Simulation summary

We ran PET-OMat-S (machine-learned potential) on the (110) surface of Co4PdNi (Amm2) (4.3 Å film) and found that its surface energy γ is 2.17 J m⁻². When Al5Cu4Rh(101) (P4/m) (10.9 Å thick film) is calculated with vdW-DF (remark: doubtful: it includes the strain energy of another functional's geometry), the surface energy γ is 1.30 J m⁻². When SrB2C2(101) (I4/mcm) (8.9 Å thick film) is calculated with WC (remark: doubtful: it includes the strain energy of another functional's geometry), the surface energy γ is 1.31 J m⁻². When the (11-20) surface of TiTa2Ru4Al (R-3m) (4.3 Å film) is calculated with PBEsol, the surface energy γ is 2.60 J m⁻². When CeSrI4(100) (C2/c) (8.3 Å thick film) is calculated with CHGNet 0.3.0 (machine-learned potential), the surface energy γ is 0.07 J m⁻². We ran r2SCAN-L on Mn2ZrP2(100) (I4/mmm) (7.6 Å thick film) (remark: doubtful: it includes the strain energy of another functional's geometry) and found that its surface energy γ is 2.39 J m⁻². We ran optB88-vdW on AlGa2Ta(100) (I4/mmm) (11.4 Å thick film) (remark: doubtful: it includes the strain energy of another functional's geometry) and found that its surface energy γ is 1.57 J m⁻². We ran PBEsol on Y2CaTe3(11-20) (P-3m1) (10.9 Å thick film) and found that its surface energy γ is 0.79 J m⁻². When the (11-20) surface of Mg2LaZn2Sn2 (R-3m) (11.7 Å film) is calculated with r2SCAN+SOC (remark: doubtful: it includes the strain energy of another functional's geometry), the surface energy γ is 0.66 J m⁻². When AgCaGe2(010) (P21/m) (6.4 Å thick film) is calculated with HISS (remark: doubtful: it includes the strain energy of another functional's geometry), the surface energy γ is 0.71 J m⁻². We ran HSE06 on the (001) surface of MgH2OCl2 (Pnma) (5.6 Å film) and found that its surface energy γ is 0.32 J m⁻². We ran LDA on the (10-10) surface of CoPtCu4 (P-3m1) (9.0 Å film) (remark: doubtful: it includes the strain energy of another functional's geometry) and found that its surface energy γ is 2.37 J m⁻². We ran optPBE-vdW on Zn2Pt3Ti2(0001) (R-3m) (6.6 Å thick film) and found that its surface energy γ is 0.93 J m⁻². We ran HSE06 on the (10-11) surface of NaMnCl3 (R-3) (21.6 Å film) and found that its surface energy γ is 0.24 J m⁻². We ran PBEsol on BNbO4(110) (F-43m) (5.4 Å thick film) and found that its surface energy γ is 2.04 J m⁻². When the (100) surface of Fe2Co2Ni (I4mm) (6.1 Å film) is calculated with HSEsol (remark: doubtful: it includes the strain energy of another functional's geometry), the surface energy γ is 2.40 J m⁻². When Ni4Rh5(001) (I4/mmm) (3.6 Å thick film) is calculated with r²SCAN (remark: doubtful), the surface energy γ is 2.41 J m⁻². We ran BEEF-vdW on SnFeRuZr(110) (F-43m) (11.1 Å thick film) (remark: doubtful: it includes the strain energy of another functional's geometry) and found that its surface energy γ is 1.85 J m⁻². We ran PBEsol on Ni6TiGe6(10-11) (P6/mmm) (11.3 Å thick film) and found that its surface energy γ is 1.54 J m⁻². We ran LDA on the (110) surface of ScPdAuZn (F-43m) (9.0 Å film) (remark: doubtful: it includes the strain energy of another functional's geometry) and found that its surface energy γ is 1.77 J m⁻². When the (100) surface of MgPd5Zn2 (I4/mmm) (8.2 Å film) is calculated with vdW-DF-C09 (remark: doubtful: it includes the strain energy of another functional's geometry), the surface energy γ is 1.92 J m⁻². When Sn2Nb2ZrHf(100) (I4mm) (4.0 Å thick film) is calculated with r²SCAN, the surface energy γ is 1.97 J m⁻². We ran PET-OMAD-S (machine-learned potential) on the (110) surface of ScPt2Zn (P4/mmm) (9.3 Å film) and found that its surface energy γ is 1.19 J m⁻². We ran HSE06 on InScO(10-11) (R-3m) (5.9 Å thick film) (remark: doubtful: it includes the strain energy of another functional's geometry) and found that its surface energy γ is 0.74 J m⁻².